crystal	system	theory	remark	E_t − E_V (+1/-1, m-ZrO2) [eV]
interstitial H near the interface of monoclinic ZrO2(001) on amorphous SiO2	0.7 Å into the amorphous SiO2 from interface 1, bonded to 1 O at charge +1, bonded to 1 Si at charge -1	HISS	one site in one model; its depth differs with its charge; the same calculation in HSE06 missed its lab check	4.99